[HSE06@PBE] Hf3N2O3 (space group Cmcm): calculated lowest direct bandgap = 4.895 eV
[GW (G₀W₀@PBEsol)] trigonal ScAlN2 (space group P3m1), at 12 GPa: calculated lowest direct bandgap = 4.734 eV
[GW (G₀W₀@PBE)] AlB2N2P (space group P3m1): calculated lowest direct bandgap = 2.236 eV
[TPSS] rhombohedral SiSn (space group R-3m), +2% biaxial strain in the (11-20) plane (remark: doubtful: the gap is so narrow that the bands may be crossed or inverted): calculated lowest direct bandgap = 0.235 eV
[HSE06 hybrid DFT] rhombohedral ZnSiN2 (space group R3m): calculated lowest direct bandgap = 1.969 eV
[PBE+D3(BJ)] HfPtS4 (space group P2/m): calculated lowest direct bandgap = 0.912 eV
[HSE06 hybrid DFT] GaBN2 (space group P3m1): calculated lowest direct bandgap = 4.787 eV
[HSE06@PBE] trigonal Zn3SSe2 (space group P3m1): calculated lowest direct bandgap = 2.251 eV
[HSE06@PBE] orthorhombic Ca2BiNbO6 (space group Amm2): calculated lowest direct bandgap = 4.527 eV
[vdW-DF-cx] monoclinic Sc2YAlN4 (space group Cm): calculated lowest direct bandgap = 1.305 eV
[B3LYP] trigonal InSc2N3 (space group P-3m1): calculated lowest direct bandgap = 3.743 eV
[PBE0@PBE] trigonal Ga2PAs (space group P3m1): calculated lowest direct bandgap = 2.291 eV; vs lab value: GaP0.5As0.5 (alloy, F-43m): smallest direct gap = 2.04 eV (polycrystal, 1e+17 carriers per cm³, 300 K, electroreflectance)
[rev-vdW-DF2] monoclinic SnGe3Se4 (space group Pm), -3% biaxial strain in the (001) plane (remark: doubtful: the gap is so narrow that the bands may be crossed or inverted): calculated lowest direct bandgap = 0.301 eV
[SCAN] wurtzite SiGe (space group P63mc): calculated lowest direct bandgap = 0.764 eV
[DFT (PBE)] rhombohedral Al8AsP3Sb4 (space group R3m): calculated lowest direct bandgap = 0.407 eV
[rSCAN] rhombohedral InLiH2F2 (space group R3m), at 8 GPa: calculated lowest direct bandgap = 3.459 eV